DFT results

formula, symmetry, functional, result
triclinic C18H18N4O8S2Zn, "P-1, no. 2", r2SCAN+rVV10, 24 component of the elastic stiffness tensor in Voigt notation 1.3 GPa; 25 component of the elastic stiffness tensor in Voigt notation 0.5 GPa; 26 component of the elastic stiffness tensor in Voigt notation -0.7 GPa; 34 component of the elastic stiffness tensor in Voigt notation 6.8 GPa; 35 component of the elastic stiffness tensor in Voigt notation 1.8 GPa; 36 component of the elastic stiffness tensor in Voigt notation 1.3 GPa
tetragonal Mn1 Pd7 Te2, "I4/mmm, no. 139", r2SCAN meta-GGA, 11 component of the elastic stiffness tensor in Voigt notation 153 GPa; 12 component of the elastic stiffness tensor in Voigt notation 116 GPa; 13 component of the elastic stiffness tensor in Voigt notation 119 GPa; 33 component of the elastic stiffness tensor in Voigt notation 169 GPa; 44 component of the elastic stiffness tensor in Voigt notation 56.4 GPa; 66 component of the elastic stiffness tensor in Voigt notation 47.0 GPa
rhombohedral Bi2 Te3, "R-3c, no. 167", r2SCAN+rVV10, 11 component of the elastic stiffness tensor in Voigt notation 52.7 GPa; 12 component of the elastic stiffness tensor in Voigt notation 34.8 GPa; 13 component of the elastic stiffness tensor in Voigt notation 37.2 GPa; 33 component of the elastic stiffness tensor in Voigt notation 53.0 GPa; 44 component of the elastic stiffness tensor in Voigt notation 13.2 GPa; 14 component of the elastic stiffness tensor in Voigt notation -2.9 GPa
triclinic Ag4 Al2 Zn3, "P-1, no. 2", r2SCAN meta-GGA, 24 component of the elastic stiffness tensor in Voigt notation 1.3 GPa; 25 component of the elastic stiffness tensor in Voigt notation -11.2 GPa; 26 component of the elastic stiffness tensor in Voigt notation 2.7 GPa; 34 component of the elastic stiffness tensor in Voigt notation -0.3 GPa; 35 component of the elastic stiffness tensor in Voigt notation 0.5 GPa; 36 component of the elastic stiffness tensor in Voigt notation 1.8 GPa